Simulation summary

| Compound | Symmetry | Case | Method | Remark | Result |
|---|---|---|---|---|---|
| BaRhBiO6 | P312 | - | BEEF-vdW | doubtful: it includes the strain energy of another functional's geometry | energy of formation -1.32 eV per atom |
| SrIn2I4 | C2/m | - | LDA | - | calculated band gap 2.43 eV |
| Zr4RuRh | P4/mmm | (1 0 1) facet, 15.6 Å film | PBEsol | - | calculated band gap 0.00 eV |
| ordered Ta1.5Nb1.5S4 | Pm | - | PET-MAD-S 1.6 (machine-learned potential) | - | volume 19.3 Å³ per atom |